Calculated properties

Calculations on trigonal MgCu$_{2}$Zn$_{3}$O$_{6}$ (P31m, no. 157) with DFT-PBEsol yield a net moment of 0.2 μB per atom.